With r²SCAN, we obtain for Na2AuCoO4 (Cm) (+0.75% biaxial strain in the (100) plane) a net moment of 0.00 μB per atom.
With r²SCAN, we obtain for Li2TaNbO4 (P-6m2) (1 + 1 superlattice) a mean lattice thermal conductivity at 300 K of 21.18 W/(m K), a lattice thermal conductivity across the c axis at 300 K of 29.90 W/(m K), a lattice thermal conductivity along the c axis at 300 K of 3.717 W/(m K) and a mean lattice thermal conductivity at 300 K with a single isotope of each element of 21.41 W/(m K).
Calculations on LaIrPt (P-6m2) with PET-OMat-S (machine-learned potential) yield a lowest optical phonon at the zone centre (negative if imaginary) of 72.17 cm⁻¹.
Calculations on Sr4Al6O12Te (I-43m) with MACE-MPA-0 (machine-learned potential) yield an energy of formation of -3.11 eV per atom.